polar orthorhombic (Pca21) HfO2 with La on 6.25% of the cation sites and compensating vacancies on 1.56% of the O sites, Hf30La2O63 SQS (one configuration), (001) film strained biaxially by -2%, collective polarization reversal, anions crossing the cation planes, Pbcm-mediated by HSE06 on r²SCAN+rVV10 geometries -> calculated bandgap (at the transition state) 5.00 eV
zinc blende cadmium(II) telluride in F-43m, P-on-Te substitution (P(Te)) by r²SCAN+rVV10 with HSE06 band edges + a hydrogenic model with r²SCAN's band mass (remark: spin-orbit coupling matters here, and is left out; this method missed its lab check) -> charge-state transition level (-/0) referenced to the VBM 0.07 eV, charge-state transition level (-/0) under the CBM 1.50 eV; vs experiment: CdTe (F-43m): defect level above the valence band = 0.32 eV (for P, deep hole trap P1 specific to P doping, not the shallow acceptor; emission activation energy, p-type, DLTS), defect level above the valence band = 68.2 meV (for P, acceptor on Te site, 1s3/2 ground state)
second transition state in the aqueous cleavage of the Si-C bond of Si(OSiH3)(OH)2-CH3 (a cluster model of a low-k organosilicate) by HF with H3O⁺, 3 further explicit waters, etchant at 1 mol/L, its parts already together, associative path; at this point: Si-C breaks and 2 H transfers by B3LYP-D4/C-PCM -> distance between the central Si and the leaving C 2.032 angstrom, imaginary frequency magnitude 1135 cm-1
beta-Ga2O3 in C2/m, Te on O's site, charge +1, spin 1/2, on the O site with 3 Ga at a mean 1.91 Å, about Cs symmetry, nucleus: O with 4 Ga at 1.87 to 2.14 Å, 3.09 Å from the atom with the most spin by HSE06 (remark: this charge is never the stable one) -> isotropic hyperfine interaction with the oxygen-17 nucleus -14.3 MHz, axial component of the ¹⁷O hyperfine tensor, (A∥ − A_iso)/2 -3.62 MHz, electric quadrupole interaction constant eQV_zz/h of O-17 -1.85 MHz, asymmetry parameter of the electric-field-gradient (EFG) tensor 0.30, net unpaired spin inside the atomic Voronoi polyhedron 0.022 electrons, PAW-sphere s spin population of the atom 0.002 electrons
Mg substituting for Cu at the (112)[1-10] symmetric tilt grain boundary in θ-CuAl2, one solute atom per 0.83 nm² by RPBE (remark: not checked against measurements; the fracture surfaces are metastable) -> Rice-Wang change in cleavage work per impurity atom (negative when embrittling), impurity at its minimum-energy site on either cleaved surface -0.47 eV
Y2O3 in non-crystalline form, reaction Y-O + NH3 → Y-NH2 + H-O of one molecule with one Y-O bond, bond with the minimum transition-state energy among those sampled by PBE0-D3(BJ) on r²SCAN+rVV10 geometries (remark: barely checked against measurements; a learned potential made the glass; probably about 0.2 eV too low, to judge by coupled cluster on molecules; the search is unsure in glasses with a metal; the attacked bond doesn't fully break) -> E_a (from the molecule's lowest state next to the bond) 0.06 eV
a Si dangling bond (backed by one Ge, one O and one Si) near the interface of HfO2/SiO2 on Si0.75Ge0.25(001) strained to Si, 0.6 Å into the Si0.75Ge0.25 from interface 1, the upper (001) face of Si0.75Ge0.25 against SiO2, total charge 0, reaction: Si• + HF → Si-F + H by RPBE (remark: one path at one site in one model; not checked against measurements) -> ΔE_rxn (separated reactants → separated products) 0.32 eV
pseudomorphic Si0.5Ge0.5 layer on the Si(001) substrate, Ge atom (bonded to 3 Si at 2.39 to 2.48 Å; 2.0 Å from the defect's centre; 7.8 Å into the Si0.5Ge0.5 from the other interface) at a Si vacancy (charge -2; 7.7 Å into the Si0.5Ge0.5 from the interface) in a stack by PBEsol ΔSCF on HSE06 geometries (remark: atoms' shifts narrowly missed their lab check; one small model of the interface; not converged with the cell's size) -> change in the same atom's Ge 2p binding energy on introducing the defect -0.88 eV, initial-state part of the defect-induced Ge 2p BE shift (same atom, with vs. without the defect) -0.67 eV, core-hole screening contribution to the Ge 2p shift with respect to the same atom in the absence of the defect -0.21 eV